Computed values

Task: estimate the DFT (r2SCAN) result for VTlK₂Se₄ (I4̄2m) (at 1.5 GPa).
Answer: relative change in volume ΔV/V0 -6.462 %

Q: What does rMS-RPBEl give for YRb₃I₆ (R3̄)?
A: The volume per atom is 58.4 Å^3/atom.

Task: estimate the rev-vdW-DF2 result for NiW₂Si (P4/mmm) (remark: doubtful: it includes the strain energy of another functional's geometry).
Answer: formation energy 0.06 eV/atom

Task: estimate the PET-OMat-S (machine-learned potential) result for Mg3ZnS4 (Cmmm).
Answer: direction-averaged lattice contribution to the thermal conductivity at 300 K 2.194 W/m·K and orientation-averaged phonon thermal conductivity at 300 K for isotopically pure material 2.211 W/m·K